Calculated properties

## C18H14N2O4 (P-1, no. 2)
r2SCAN results
r2SCAN band gap without spin-orbit coupling: 3.31 eV

## cubic perovskite CsF3Hg (Pm-3m, no. 221)
r2SCAN results
r2SCAN band gap without spin-orbit coupling: 1.23 eV

## Ag2CeCl8Pb (P2/m, no. 10)
r2SCAN results
r2SCAN band gap without spin-orbit coupling: 0.31 eV

## SrGeS3 (C2/m)
r2SCAN results
r2SCAN band gap without spin-orbit coupling: 2.30 eV

## BaF6Sr2 (I4/mmm, no. 139)
r2SCAN results
r2SCAN band gap without spin-orbit coupling: 7.26 eV

## C4H7N5O2 (P2_1/c, no. 14)
r2SCAN results
r2SCAN band gap without spin-orbit coupling: 4.11 eV

## AsCr2HK2O10 (P3_221, no. 154)
r2SCAN results
r2SCAN band gap without spin-orbit coupling: 3.12 eV

## C30H26F8N4O2 (P-1, no. 2)
r2SCAN results
r2SCAN band gap without spin-orbit coupling: 3.48 eV

## C15H12BrClN2O3 (Cc, no. 9)
r2SCAN results
r2SCAN band gap without spin-orbit coupling: 2.53 eV

## F5HgMgNa (C2/c, no. 15)
r2SCAN results
r2SCAN band gap without spin-orbit coupling: 3.17 eV

## CF5La3 (C2/c, no. 15)
r2SCAN results
r2SCAN band gap without spin-orbit coupling: 2.45 eV

## In3KS5 (C2/m, no. 12)
r2SCAN results
r2SCAN band gap without spin-orbit coupling: 2.01 eV